AlPtMo5Ti in No. 25, neutral Ti antisite on the Al site, 32 atoms/cell; SOGGA; density of states N(E) averaged over approximately EF ± 0.4 eV 0.911 states/eV per atom
Mg2LaPd in Cmcm, Pb substituting for Mg, 1 in 12; optPBE-vdW; density of states N(E) averaged over approximately EF ± 0.4 eV 0.588 states/eV per atom
HfWTi2O8 in P-4m2, N substituting for O (next to 1 Ti and 2 W), 12.5% N; HSE; density of states N(E) averaged over approximately EF ± 0.4 eV 0.239 states/eV per atom
molybdenum mononitride (MoN) in No. 156, Cr substituting for Mo, site fraction 1/18; r2SCAN+rVV10; density of states N(E) averaged over approximately EF ± 0.4 eV 0.520 states/eV per atom; spin polarisation in the vicinity of the Fermi level 2.47 %; net spin magnetisation per cell 2.719 μB; highest spin moment of any atom 2.662 μB
Zn11NiY in No. 2; GGA-PBEsol; density of states N(E) averaged over approximately EF ± 0.4 eV 0.360 states/eV per atom
BiHf2Ba3O9 in No. 147, Sr substituting for Ba (site 2 of 2), site fraction 1/9; GGA-PBEsol (remark: doubtful: the average over energy may be far from the value at the Fermi level itself, and can even change the other way); density of states N(E) averaged over approximately EF ± 0.4 eV 0.180 states/eV per atom
Sc4PSe2S in No. 10, I substituting for S, site fraction 1/4; r²SCAN; density of states N(E) averaged over approximately EF ± 0.4 eV 0.485 states/eV per atom
Ag3Au12Cr in No. 123, neutral Ag monovacancy (site 1 of 2), 32 atoms/cell; BEEF-vdW; density of states N(E) averaged over approximately EF ± 0.4 eV 0.347 states/eV per atom; spin polarisation in the vicinity of the Fermi level 8.26 %; net spin magnetisation per cell 8.733 μB; highest spin moment of any atom 3.740 μB